First-principles data

LaHBr2 in P63/mmc by HSE06+D3 → average volume per atom 26.0 Å3/atom
tetragonal CaAu₄P₂ in P4₂/mnm, tetragonal by DFT-r2SCAN → average volume per atom 19.0 Å3/atom
orthorhombic Nb₂Ni₂GeSi in Pmc2₁, orthorhombic by DFT-r2SCAN → average volume per atom 13.8 Å3/atom
K3AgAu2As2 in C2/m by PET-OMat-S (machine-learned potential) → average volume per atom 29.1 Å3/atom